## BaLi4La (space group F-43m, no. 216)
DFT-PBEsol results
ρ: 2.939 g/cm³
average nearest-neighbor distance: 3.278 angstrom
cell length a: 8.823 angstrom
mean Li-site bond distance (CN = 6): 3.120 angstrom